Simulation summary

crystal	symmetry	case	method	HSE06 refractive index at 172 nm	HSE06 birefringence at 172 nm
Ba2SrTeO6	R-3, no. 148	wavelength: 172	HSE06 hybrid DFT	2.40	0.087